crystal	symmetry	functional	mass density [g cm⁻³]	energy relative to the most stable decomposition products [meV/atom]	E_coh [eV per atom]	DOS(E_F) [per eV per atom]
manganese rhodium titanium telluride MnRh3Ti2Te3	#44	DFT-r2SCAN	7.96	53	4.64	0.63